| Formula | Symmetry | Functional | Result |
|---|---|---|---|
| Zn2(SeO3)(SeO4) | P1 | r²SCAN | shear modulus μ 18 GPa; Young's modulus 47 GPa |
| triclinic Fe₄SnSe₃S₂ | P1, triclinic | r2SCAN+rVV10 | heat of formation -0.4 eV per atom |
| monoclinic ordered In₀.₂₅Al₀.₇₅N | Cm, monoclinic | r²SCAN | heat of formation -1.2 eV per atom |
| orthorhombic Ta₆Nb₅Ir | Immm, orthorhombic | r²SCAN | atomic volume 18 Å³ per atom |